First-principles data

Calculations on the (11-20) surface of NbMoCN (P3m1) (5.9 Å film) with r2SCAN (remark: doubtful: it includes the strain energy of another functional's geometry) yield a surface energy σ of 2.39 J/m2.
With LDA, we obtain for the (110) FeCoPtNi surface (P4mm) (d_slab = 7.3 Å) an E_vac − EF of 5.29 eV.
With PBEsol, we obtain for Sr₄Hf₂ZrTiO₁₂ (P4/m) a density ρ of 6.579 g/cm3, an average nearest-neighbour interatomic distance of 2.131 angstrom, a unit-cell parameter a of 5.661 angstrom, a c of 8.178 angstrom, a Zr–neighbour distance averaged over the 6 closest atoms of 2.076 angstrom and a Ti–neighbour distance averaged over the 6 closest atoms of 1.975 angstrom.
Calculations on the (010) surface of TaNbAsP (Imm2) (6.8 Å film) with rev-vdW-DF2 (remark: doubtful: it includes the strain energy of another functional's geometry) yield a surface energy σ of 2.68 J/m2.
With rSCAN, we obtain for a substitutional bromine impurity at the sulfur site (Br_S) (8-fold site) in KCu₄S₃ (P4/mmm) (substituted fraction x = 1/12) (remark: doubtful) a D(E) averaged from about 0.4 eV below to about 0.4 eV above EF of 0.329 states/eV per atom.
Calculations on the (100) surface of WTiO4 (I-4m2) (7.9 Å film) with PBE yield a surface energy σ of 0.80 J/m2.
With PBE+U, we obtain for a substitutional bismuth impurity at the titanium site (Bi_Ti) (site 2 of 2) in LiTi₂O₄ (Imm2) (substituted fraction x = 1/10) a D(E) averaged from about 0.4 eV below to about 0.4 eV above EF of 0.147 states/eV per atom.
With PBE+D3(BJ), we obtain for a 2D sheet of LuLaTe₆ (Amm2) (2L) (remark: doubtful) an energy of cleavage of 0.41 J/m2.
Calculations on a 2D sheet of InAlS₃ (Cm) (3L) with PBEsol+D3(BJ) (remark: doubtful) yield an ionization energy of 6.49 eV.
With MACE-MPA-0+D3(BJ) (machine-learned potential), we obtain for Zn5HgS6 (Pm) a G_VRH of 26.23 GPa, a Hill-averaged Young's modulus of 70.38 GPa, a maximum phonon frequency at Γ (simulation cell) of 335.1 cm-1, a Poisson's ratio (Voigt–Reuss–Hill average) of 0.342, a longitudinal wave velocity of the polycrystalline aggregate of 4.734 km/s and a polycrystalline shear wave velocity of 2.322 km/s.
With r2SCAN, we obtain for HfSiC₂ (R3m) a cell volume per atom of 13.1 Å³ per atom.
Calculations on a 2D sheet of PbO (Pmn2₁) (1L nanosheet) with HSE06@PBE yield a theoretical energy gap of 3.16 eV. In experiments on bulk PbO (litharge (α, tetragonal), P4/nmm), the band gap is 1.9 eV.